Simulation summary

At the transition-state theory on r2SCAN+rVV10 level, one N2 molecule in amorphous As2Se3 network (at the bottleneck in one periodic cell, closest contact 2.76 Å between N of the gas and Se of the glass, opening centred 2.36 Å from the nearest atom of the undisturbed structure) (remark: not checked against measurements; a learned potential made the glass; one of the path's saddles is unconfirmed, so the barrier may be too low; a lower path may be missing; uncertain by an order of magnitude or more; a real film may be far more permeable) shows a cell-specific log10 permeability (mol/(m s Pa), dilute gas, T = 25 °C) of -33.3, a cell-specific log10 permeability (mol/(m s Pa), dilute gas, T = 200 °C) of -26.5 and a cell-specific log10 permeability (mol/(m s Pa), dilute gas, T = 400 °C) of -23.0.